{"compound": "copper aluminum diselenide (110)/iridium triphosphide (110) heterostructure", "method": "r2SCAN+rVV10 with HSE06 band edges", "valence band lineup (CuAlSe2 measured from IrP3) [eV]": -1.61, "conduction band lineup (CuAlSe2 measured from IrP3) [eV]": 0.00676}